Calculated properties

According to r²SCAN+U, a random alloy of Sn₀.₈₇₅V₀.₁₂₅O₂ [Cmmm] (remark: The cell didn't keep the structure that is given, since the atoms of one kind of site moved 0.13 Å together, so its values are those of a distorted form) has an avg. interatomic distance for bonded V–O pairs of 1.98 angstrom and an avg. interatomic distance for bonded Sn–O pairs of 2.06 angstrom.

According to DFT-r2SCAN, a random alloy of Y₀.₇₅Ga₁.₂₅Se₃ [Cc] (remark: The cell didn't keep the structure that is given, since its atoms moved up to 2.6 Å from their sites, so its values are those of a distorted form) has an avg. interatomic distance for bonded Ga–Se pairs of 2.43 angstrom and an avg. interatomic distance for bonded Y–Se pairs of 2.89 angstrom.

According to DFT-r2SCAN, a random alloy of Al1.5As0.5O3 [R-3c] (remark: The cell didn't keep the structure that is given, since its atoms moved up to 2.2 Å from their sites, so its values are those of a distorted form) has an avg. interatomic distance for bonded Al–O pairs of 1.86 angstrom and an avg. interatomic distance for bonded As–O pairs of 1.87 angstrom.

According to DFT-r2SCAN, a random alloy of SrSn₀.₆₂₅Hf₀.₃₇₅O₃ [I4/mcm] (remark: The cell didn't keep the structure that is given, since the atoms of one kind of site moved 0.32 Å together, so its values are those of a distorted form) has an avg. interatomic distance for bonded Hf–O pairs of 2.07 angstrom and an avg. interatomic distance for bonded Sn–O pairs of 2.06 angstrom.

At the DFT-r2SCAN level, a random alloy of Rh₀.₃₇₅In₀.₆₂₅N [P6₃mc] (remark: The cell didn't keep the structure that is given, since its atoms lie 0.29 Å (rms) from their sites, so its values are those of a distorted form) shows an avg. interatomic distance for bonded In–N pairs of 2.17 angstrom and an avg. interatomic distance for bonded Rh–N pairs of 2.03 angstrom.

According to DFT-r2SCAN, a random alloy of Rh₀.₅Ga₁.₅Se₃ [Cc] (remark: The cell didn't keep the structure that is given, since its atoms moved up to 1.0 Å from their sites, so its values are those of a distorted form) has an avg. interatomic distance for bonded Ga–Se pairs of 2.43 angstrom and an avg. interatomic distance for bonded Rh–Se pairs of 2.42 angstrom.

At the DFT-r2SCAN level, a random alloy of Pb₀.₃₇₁Zn₀.₆₂₉Se [F4̄3m] (remark: The cell didn't keep the structure that is given, since its atoms moved up to 1.5 Å from their sites and it was strained by 8%, so its values are those of a distorted form) shows an avg. interatomic distance for bonded Zn–Se pairs of 2.49 angstrom and an avg. interatomic distance for bonded Pb–Se pairs of 2.98 angstrom.

At the DFT-r2SCAN level, a random alloy of Al₄C₂.₂₅Si₀.₇₅ [R3̄m] (remark: The cell didn't keep the structure that is given, since its atoms moved up to 1.3 Å from their sites, so its values are those of a distorted form) shows an avg. interatomic distance for bonded Al–C pairs of 2.14 angstrom and an avg. interatomic distance for bonded Al–Si pairs of 2.52 angstrom.

At the r²SCAN+rVV10 level, a random alloy of Sn₀.₃₇₅Cd₀.₆₂₅S [P6₃mc] (remark: The cell didn't keep the structure that is given, since its atoms moved up to 1.9 Å from their sites and it was strained by 5%, so its values are those of a distorted form) shows an avg. interatomic distance for bonded Cd–S pairs of 2.55 angstrom and an avg. interatomic distance for bonded Sn–S pairs of 2.81 angstrom.

According to r²SCAN+rVV10, a random alloy of Rh₀.₃₇₅Cd₀.₆₂₅Se [P6₃mc] (remark: The cell didn't keep the structure that is given, since its atoms moved up to 0.9 Å from their sites, so its values are those of a distorted form) has an avg. interatomic distance for bonded Cd–Se pairs of 2.65 angstrom and an avg. interatomic distance for bonded Rh–Se pairs of 2.42 angstrom.

At the DFT-r2SCAN level, a random alloy of SrSn₀.₁₂₅Zr₀.₈₇₅O₃ [I4/mcm] (remark: The cell didn't keep the structure that is given, since the atoms of one kind of site moved 0.36 Å together, so its values are those of a distorted form) shows an avg. interatomic distance for bonded Zr–O pairs of 2.10 angstrom and an avg. interatomic distance for bonded Sn–O pairs of 2.07 angstrom.

At the r²SCAN+U level, a random alloy of Cr₀.₅V₀.₅O₂ [Cmmm] (remark: The cell didn't keep the structure that is given, since the atoms of one kind of site moved 0.22 Å together, so its values are those of a distorted form) shows an avg. interatomic distance for bonded V–O pairs of 1.90 angstrom and an avg. interatomic distance for bonded Cr–O pairs of 1.96 angstrom.

According to DFT-r2SCAN, a random alloy of TeS₀.₅O₁.₅ [P4₁2₁2] (remark: The cell didn't keep the structure that is given, since its atoms moved up to 1.8 Å from their sites, so its values are those of a distorted form) has an avg. interatomic distance for bonded Te–O pairs of 1.89 angstrom and an avg. interatomic distance for bonded Te–S pairs of 2.35 angstrom.

At the r²SCAN+rVV10 level, a random alloy of Ru₀.₂₆₇Ge₀.₇₃₃Te [R3m] (remark: The cell didn't keep the structure that is given, since its atoms moved up to 1.8 Å from their sites and it was strained by 5%, so its values are those of a distorted form) shows an avg. interatomic distance for bonded Ge–Te pairs of 3.09 angstrom and an avg. interatomic distance for bonded Ru–Te pairs of 2.80 angstrom.

At the r²SCAN+U level, a random alloy of Y₂Mo₁.₅Ti₀.₅O₇ [Fd3̄m] (remark: The cell didn't keep the structure that is given, since the atoms of one kind of site moved 0.10 Å together, so its values are those of a distorted form) shows an avg. interatomic distance for bonded Mo–O pairs of 2.03 angstrom and an avg. interatomic distance for bonded Ti–O pairs of 1.97 angstrom.

According to r²SCAN+rVV10, a random alloy of Pb0.733Ru0.267Te [Fm-3m] (remark: The cell didn't keep the structure that is given, since its atoms moved up to 1.6 Å from their sites and it was strained by 4%, so its values are those of a distorted form) has an avg. interatomic distance for bonded Pb–Te pairs of 3.31 angstrom and an avg. interatomic distance for bonded Ru–Te pairs of 2.85 angstrom.